{"formula": "C4H4Br2O4", "sg": "P21/c, No. 14", "xc": "r2SCAN+rVV10", "electron mass in a direction 13° away from the perpendicular to the b–c plane [m0]": 3.1, "effective electron mass in the b direction [m0]": 4.5, "electron mass 13° off the c-axis [m0]": 6.0}
{"formula": "C13H16BNO2", "sg": "C2/c, No. 15", "xc": "r2SCAN+rVV10", "electron mass 8° off the c-axis [m0]": 2.5, "effective electron mass in the b direction [m0]": 3.0, "electron mass in a direction 8° away from the perpendicular to the b–c plane [m0]": 7.4}
{"formula": "MnCrGeO6", "sg": "P42nm", "xc": "r2SCAN+U", "in-plane electron effective mass m*_ab [m0]": 15}
{"formula": "TlSr2YBr8", "sg": "P2/m", "xc": "r2SCAN+rVV10", "m_e* at 21° from [101] [m0]": 3.5, "electron mass in a direction 23° away from the perpendicular to the b–c plane [m0]": 8.1}
{"formula": "CeRhSe3", "sg": "Pnma, No. 62", "xc": "r²SCAN", "effective electron mass in the b direction [m0]": 0.67, "electron effective mass m_e* along the c direction [m0]": 0.89, "electron effective mass along a [m0]": 2.0}
{"formula": "Cl6GaLiRb2", "sg": "P-3m1, No. 164", "xc": "r2SCAN+rVV10", "in-plane electron effective mass m*_ab [m0]": 0.58, "electron effective mass m_e* along the c direction [m0]": 2.4}
{"formula": "KNaZnO2", "sg": "C2/c", "xc": "r²SCAN", "m_e* at 2° from [10−1] [m0]": 0.35, "effective electron mass in the b direction [m0]": 0.38, "m_e* at 15° from [101] [m0]": 0.41}
{"formula": "Co3FeLi3O8", "sg": "C2/m, No. 12", "xc": "r2SCAN+U", "electron effective mass at 4° from the a axis [m0]": 1.5, "effective electron mass in the b direction [m0]": 2.7, "effective electron mass at 4° to the ab-plane normal [m0]": 5.7}
{"formula": "C9H10N3O9Sm", "sg": "P-1, No. 2", "xc": "r2SCAN+rVV10", "m_e* at 20° from [110] [m0]": 4.5, "m_e* at 20° from [10−1] [m0]": 6.8, "m_e* at 16° from [1−11] [m0]": 22}
{"formula": "Tl2(C2H2O4)(C2O4)", "sg": "P21/c, No. 14", "xc": "r2SCAN+rVV10", "electron effective mass at 14° from the a axis [m0]": 2.7, "effective electron mass at 14° to the ab-plane normal [m0]": 3.0, "effective electron mass in the b direction [m0]": 3.7}
{"formula": "Cl7Hg3Tl", "sg": "C2/m, No. 12", "xc": "r2SCAN+rVV10", "m_e* at 19° from [10−1] [m0]": 0.37, "effective electron mass in the b direction [m0]": 1.1, "[101]-direction electron mass [m0]": 1.7}
{"formula": "CdCl6KTl", "sg": "P312, No. 149", "xc": "r2SCAN+rVV10", "in-plane electron effective mass m*_ab [m0]": 1.0, "electron effective mass m_e* along the c direction [m0]": 0.89}